formula	space group	system	functional	remark	result
tetragonal Ge₅Si	I4̄m2, No. 119	+0.8% biaxial strain in the (001) plane	hybrid DFT (HSE06)	-	mean atomic volume 22.5 Å³/atom
monoclinic Ta₄GeP₃	C2, No. 5	-	MACE-MPA-0 (machine-learned potential)	-	mean atomic volume 16.1 Å³/atom
orthorhombic ScIn₃O₄Cl₂Br₂	Fmm2, No. 42	-	r²SCAN+D3(BJ)	-	ΔHf -2.03 eV atom⁻¹
RuCuAl6	Fm-3m	-	hybrid DFT (HSE06)	-	mean atomic volume 14.4 Å³/atom
monoclinic CuNiO₂	C2/m, No. 12	+1% biaxial strain in the (001) plane	DFT (r2SCAN)	doubtful	a-axis length 5.477 angstrom; b-axis length 2.848 angstrom; unit-cell parameter c 5.549 angstrom; ρ_calc 6.641 g/cm³; mean nearest-neighbor separation 1.990 angstrom; shortest Cu–neighbor distance in the first coordination shell 1.970 angstrom
trigonal CaMg₂Bi₂	P3̄m1, No. 164	-0.75% biaxial strain in the (0001) plane	PET-OMAD-S (machine-learned potential)	-	total energy per atom referenced to zero strain 0.805 meV atom⁻¹; direction-averaged in-plane stress σip (positive for tension) -0.611 GPa
rhombohedral CaZnBr₂	R3̄m, No. 166	on the lattice of CaHgBr2	G0W0+BSE	-	binding energy of the lowest Q = 0 exciton 0.911 eV; refractive index at 589 nm including excitonic effects 1.959
triclinic H₃S₂	P1, No. 1	at 1.5 GPa	HSE06+BSE	-	binding energy of the lowest Q = 0 exciton 1.611 eV; energy of the first bright exciton 4.163 eV; refractive index at 589 nm including excitonic effects 2.101